1. Zn2SiO4 (Pbam): DFT-PBEsol lattice constant a 4.926 Å, lattice constant b 9.368 Å, lattice constant c 2.778 Å, density 5.772 g/cm³, mean distance to the nearest neighbour 1.855 Å, shortest distance between two atoms 1.803 Å [experiment: Zn2SiO4 (willemite, R-3): density 4 g/cm³ (specific gravity)]
2. AlN (Fm-3m), (110) surface, 8.6 Å film: SevenNet-l3i5 (machine-learned potential) surface energy 3.0 J/m²
3. wurtzite BN, neutral N vacancy defect (v_{N}), 48 atoms per supercell: DFT (LDA) net spin moment of the cell 1 μB, largest spin moment on one atom 0.507 μB
4. Sc6InAlC2 (P4/mmm), W substituting for Sc (site 3 of 3), 1 in 18: DFT-PBEsol (remark: doubtful: the average over energy may be far from the value at the Fermi level itself, and can even change the other way) density of states within about 0.4 eV of the Fermi level 0.371 states/eV per atom